DFT results

Formula	Case	Method	Remark	Result
(2×1)-reconstructed Si(100) carrying one Br on every dimer atom	etch step (*Si)2(*SiBr)SiBr + HBr(g) → (*Si)(*SiBr)SiBr2 + *SiH (HBr breaking the Si-Si back bond), lateral cell area of 1.18 nm²	transition-state theory on HSE06-D3(BJ)//r²SCAN+rVV10	r2SCAN+rVV10 missed its lab check on barriers; a higher saddle may lie on the way; other bonds change too	log10 of the rate per empty site in s⁻¹ for gas-phase reactant at 1 Torr crossing the barrier at 25 °C -30.8; log10 of the rate per empty site in s⁻¹ for gas-phase reactant at 1 Torr crossing the barrier at 250 °C -16.5; log10 of the rate per empty site in s⁻¹ for gas-phase reactant at 1 Torr crossing the barrier at 600 °C -8.8; log10(k/s⁻¹) from the adsorbed state at 25 °C -24.9; log10(k/s⁻¹) from the adsorbed state at 250 °C -9.4
SiO2(101) surface (α-cristobalite) bearing 4.9 OH/nm² as single silanols	reaction O-HfCl2(OH)* + H2O → O-HfCl(OH)2* + HCl (co-reactant's ligand exchange; following O-H* + HfCl4 → O-HfCl3* + HCl and then O-HfCl3* + H2O → O-HfCl2(OH)* + HCl; the grafted Hf is bonded to one O and one OH of the surface), 1.63 nm² slab cell	transition-state theory on ωB97M-V//r²SCAN+rVV10	r2SCAN+rVV10 missed its lab check on barriers; the products lie above the transition state	base-10 logarithm of the per-site rate (s⁻¹, per free site) of barrier crossing from the gas at 1 Torr and 100 °C 1.0; base-10 logarithm of the per-site rate (s⁻¹, per free site) of barrier crossing from the gas at 1 Torr and 200 °C 1.4; base-10 logarithm of the per-site rate (s⁻¹, per free site) of barrier crossing from the gas at 1 Torr and 300 °C 1.6; base-10 logarithm of the per-site rate (s⁻¹, per free site) of barrier crossing from the gas at 1 Torr and 400 °C 1.8; log10(k/s⁻¹) from the adsorbed state at 100 °C 1.9; log10(k/s⁻¹) from the adsorbed state at 200 °C 4.5